DFT-PBE run on Ge2BiSbTe5 (Cm), (010) surface, 6.2 Å film finished: surface energy = 0.08 J/m²